DFT results

[PBEsol on HSE06 geometries] aluminium nitride (AlN), B-on-Al substitution adjacent to a C-on-N substitution (B_Al–C_N), charge +2, spin 1/2, about Cs symmetry, nucleus: Al with 3 N at 1.85 to 1.89 Å and 1 C at 2.33 Å, 2.33 Å from the atom with the most spin, mean of 2 alike (remark: the isotropic part lacks core polarization): isotropic ²⁷Al hyperfine coupling a = 23.4 MHz, axial ²⁷Al hyperfine coupling b (A∥ = a + 2b) = 7.12 MHz